Calculated properties

## (001)-oriented monoclinic HfO2 after surface hydroxylation (7.6 × 10¹⁴ OH/cm² in bridging sites), Mo atom (bonded to 2 O and 2 Cl, and to O of the surface) of intact adsorbed MoO2Cl2, coverage 0.95 per nm²
r2SCAN ΔSCF on r2SCAN+rVV10 geometries results
remark: not checked against measurements; less sure for a transition metal in a compound
initial-state component of the Mo 3d5/2 chemical shift with respect to molybdenum bonded to 2 oxygen and 2 chlorine atoms in gaseous MoO2Cl2: 0.04 eV

## SnF4 bulk phase in I4/mmm, etch reaction SnF4(s) + 4 CH3SH(g) → Sn(SCH3)4(g) + 4 HF(g)
HSE06-D3(BJ)//r2SCAN+rVV10 results
remark: only r2SCAN+rVV10 has a lab check's verdict
energy change of the overall reaction per etched atom: 0.65 eV

## zinc-blende CdTe in F-43m, vacancy of Te, charge +2
r2SCAN results
mean QTAIM charge q(Cd) of 4 atoms 3.6 Å from the centre of the defect: 0.57 e
mean QTAIM charge q(Te) of 12 atoms 4.7 Å from the centre of the defect: -0.58 e

## an N vacancy with added O near the interface of Si3N4 on Si(001), 2.1 Å into the amorphous Si3N4 from interface 1
HSE06 results
remark: one site in one model; a lower state of another sort isn't counted; not checked against measurements
oxygen binding energy (positive when bound, relative to the free atom) for a charge-conserving reaction at q = +1: 8.51 eV
Eb vs. free O atom (EF = EV of Si, positive if bound): 8.51 eV

## Ir(MeCp)(cod) adsorbed on Ir(211) precovered with 7.7 CO per nm², 1.82 nm² cell, cod: 1,5-cyclooctadiene
rev-vdW-DF2 results
remark: this method missed its lab check on clean surfaces
ΔE_ads (negative for stable adsorption): -1.37 eV

## zinc-blende GaP in F-43m, Pd_Ga, charge 0, spin 3/2, about Td symmetry, nucleus: Ga with 4 P at 2.36 Å, 6.67 Å from the atom with the most spin, mean of 12 alike
DD-PBE0 on HSE06 geometries results
remark: the ground state is unsure; the isotropic part lacks core polarization
gallium-69 contact hyperfine constant: -2.30 MHz
b(⁶⁹Ga) (axial hf term, A∥ = a + 2b): -0.08 MHz

## Ge dangling bond bonded to two Si atoms and one Ge atom near the interface between SiO2 and fully relaxed Si0.75Ge0.25(001), 0.9 Å into the Si0.75Ge0.25 from interface 1, total charge 0, reaction: Ge• + HCl → Ge-Cl + H
r2SCAN results
remark: one path at one site in one model; the released atom ends up bonded, not free; an end point may not be fully relaxed; more than one step, with one saddle converged; the path dips below its start; the path dips below its end; the products have a lower arrangement; only H's modes are counted; not checked against measurements
vibrational zero-point term in the forward activation barrier for ¹H: -0.105 eV
zero-point vibrational energy (ZPVE) correction to the forward barrier height, deuterium case: -0.074 eV
zero-point contribution to the barrier of the back reaction with hydrogen: -0.049 eV
ZPE(transition state) − ZPE(final state) for deuterium: -0.035 eV
zero-point energy contribution to ΔE of reaction, with hydrogen: -0.056 eV
reaction ZPE change, products minus reactants, with D: -0.040 eV

## β-Si3N4(0001) terminated with 6.0 OH and 6.0 NH groups per nm², reaction O-H* + InMe3 → O-InMe2* + CH4 (first ligand exchange), 1.50 nm² cell
HSE06-D3(BJ)//r2SCAN+rVV10 results
remark: r2SCAN+rVV10 missed its lab check on barriers
E_act (adsorbed reactants → TS): 0.65 eV
TS energy relative to isolated reactants: -0.21 eV
E(TS) − E(adsorbed products): 1.53 eV
effective activation barrier E_eff (maximum height of any state above any preceding state, desorption included): 0.65 eV

## 4H-SiC in P63mc, C_Si-F_C pair, 4H polytype, charge +2, spin 1/2, on the hexagonal site of Si and the quasi-cubic site of C, about Cs symmetry, nucleus: Si with 4 C at 1.89 to 1.97 Å, 3.16 Å from the atom with the most spin
DD-PBE0 on HSE06 geometries results
remark: the isotropic part lacks core polarization
isotropic HFCC of ²⁹Si: -125 MHz
axial spin-dipolar term b of the ²⁹Si A-tensor (A∥ = a_iso + 2b): -5.11 MHz

## gaseous WF4(OH), name: tetrafluoro(hydroxo)tungsten
G0W0@ωB97X-D3(BJ)//ωB97X-D3(BJ) results
remark: not checked against measurements
vertical ionization energy from occupied level 1 (counted from the HOMO, degenerate levels as one): 9.1 eV
vertical ionization energy from occupied level 2 (counted from the HOMO, degenerate levels as one): 14.0 eV
vertical ionization energy from occupied level 3 (counted from the HOMO, degenerate levels as one): 14.0 eV
vertical ionization energy from occupied level 4 (counted from the HOMO, degenerate levels as one): 14.3 eV
vertical ionization energy from occupied level 5 (counted from the HOMO, degenerate levels as one): 14.8 eV
vertical ionization energy from occupied level 6 (counted from the HOMO, degenerate levels as one): 15.0 eV

## α-cristobalite SiO2(101) with 4.9 single silanols per nm², surface O atom (bonded to H and Si, and to Mn of the adsorbate; level with the adsorbate-free surface's top heavy atom) beside the adsorbed product of the step O-H* + Mn(EtCp)2 → O-Mn(EtCp)* + EtCpH, coverage 0.61 per nm²
PBEsol ΔSCF on r2SCAN+rVV10 geometries results
remark: its lab check passed, but had no case like this; the product may have lower forms
O 1s core ionization energy (relative to the vacuum level of the surface with no adsorbate, calibrated using one experimental peak): 538.97 eV
ΔEB(O 1s) relative to the substrate line: 1.02 eV

## splitting of CH3NH* into CH3* + NH* on the mixed aluminum/ruthenium-terminated RuAl(110) surface
optB88-vdW//rev-vdW-DF2 results
remark: not checked against measurements
ΔrE for separately adsorbed species: -0.51 eV

## the reaction Al(N(CH3)2)2(EtCp)* → Al(N(CH3)2)(EtCp)* + N(CH3)2* on Al/Ir-terminated IrAl(110)
harmonic transition-state theory on rev-vdW-DF2 results
remark: this method missed its lab check on barriers; an adsorbate's ring lies on the surface, and has nearly left its metal
200 °C forward rate constant, log10(k/s⁻¹): 1.9
300 °C forward rate constant, log10(k/s⁻¹): 3.9
400 °C forward rate constant, log10(k/s⁻¹): 5.3
log10 kb (s⁻¹ per site, unit coverages) at 300 °C: 3.0

## V–O bond cleavage in VO(OH)2-OVO(OH)2 (a cluster model of V2O5) by F⁻ in aqueous solution, 3 further explicit waters, etchant at 1 mol/L, a path on which the metal first binds the new group
LC-ωPBE-D3(BJ)/SMD//B3LYP-D4 results
remark: this method missed its lab check; the vibrations don't confirm a saddle; includes the metal's uptake of water; the metal may hold too few waters; forms with a further bridge, which can be much lower, were left out
free energy of the second transition state (V–O bond breaking) relative to the isolated reactants at 25 °C: 23.5 kJ/mol

## α-In2Se3-type monolayer of In2SeTe2 (Te-In-Se-In-Te from the bottom), relaxed from a polar start, fourfold metal below and sixfold above
r2SCAN+rVV10 results
lattice constant: 4.264 angstrom

## NbN in P-6m2, Pt impurity, rich limits set by the pure elements or spontaneous vacancies, ignoring other compounds
r2SCAN results
remark: not checked against measurements
equilibrium Ea for interstitial diffusion from the ground-state site, Nb-rich: 9.10 eV
equilibrium Ea for interstitial diffusion from the ground-state site, N-rich: 11.76 eV